Calculations on O at the Σ9 (221)[1-10] symmetric tilt grain boundary in fcc Rh (one solute atom per 0.87 nm²) with GGA-PBEsol (remark: the same calculation in r2SCAN missed its lab check) yield a solute binding energy at the most stable site relative to an interstitial site in bulk Rh, negative if bound of -1.23 eV.
Calculations on N at the coherent interface of Rh(111) with Ru(0001) (one solute atom per 0.75 nm², matched at 1:1 surface cells, rotated by 0°, Ru strained by -0.6% and -0.6%) with r²SCAN (remark: not checked against measurements; an idealized interface, with no sites tried inside the Ru) yield a solute binding energy at the most stable site relative to an interstitial site in bulk Rh, negative if bound of -0.14 eV.
Calculations on H-segregated Rh(111)/wz-AlN(000-1) coincidence interface, N-terminated (areal solute density 1/0.75 nm⁻², commensurate 4:3 surface cells, θ = 30°, ε(AlN) = -0.1%, -0.1%) with r²SCAN (remark: not checked against measurements; an idealized interface, with no sites tried inside the AlN) yield a solute binding energy at the most stable site relative to an interstitial site in bulk Rh, negative if bound of -0.09 eV.
With r²SCAN, we obtain for O at the coincidence interface of Rh(111) with O-terminated α-quartz SiO2(0001) (one solute atom per 0.81 nm², matched at 13:4 surface cells, rotated by 13.9°, SiO2 strained by -1.5% and -1.5%) (remark: not checked against measurements; an idealized interface, with no sites tried inside the SiO2) a solute binding energy at the most stable site relative to an interstitial site in bulk Rh, negative if bound of -2.04 eV.
With RPBE, we obtain for B at the coincidence interface of Rh(111) with N-terminated WC-type TaN(0001) (one solute atom per 1.00 nm², matched at 16:13 surface cells, rotated by 13.9°, TaN strained by 1.5% and 1.5%) (remark: not checked against measurements; an idealized interface, with no sites tried inside the TaN) a solute binding energy at the most stable site relative to an interstitial site in bulk Rh, negative if bound of -0.23 eV.
With r²SCAN, we obtain for O at the coincidence interface of Rh(111) with TiN(001) (substituting on the most open Rh site, one solute atom per 1.00 nm², matched at 16:11 surface cells, rotated by 4.3°, TiN strained by 2.4% and -0.8%) (remark: not checked against measurements; an idealized interface, with no sites tried inside the TiN; the solute relaxes over 1 Å off that site) a solute binding energy relative to an interstitial site in bulk Rh, negative if bound of -0.44 eV.
With r²SCAN, we obtain for oxygen at the coincidence interface of rhodium (111) with silicon-terminated 3C-SiC(111) (solute occupying the most open Rh site, one per 0.75 nm², surface cells matched 4:3, rotated by 30°, SiC strained 0.7% and 0.7%) (remark: not checked against measurements; an idealized interface, with no sites tried inside the SiC; the solute relaxes over 1 Å off that site) a solute binding energy relative to an interstitial site in bulk Rh, negative if bound of -1.93 eV.